First-principles data

ωB97X-D3(BJ) run on post-reaction complex for the gas-phase ligand metathesis RhCl3 + In(CH3)3 → Rh(CH3)Cl2 + In(CH3)2Cl, singlet state finished: additional inter-reactant Rh–In bond distance = 2.85 angstrom, Rh-In MBO (additional reactant–reactant bond) = 0.14, additional inter-reactant Rh–C bond distance = 2.04 angstrom, Rh-C MBO (additional reactant–reactant bond) = 1.04, additional inter-reactant Cl–In bond distance = 2.43 angstrom, Cl-In MBO (additional reactant–reactant bond) = 0.50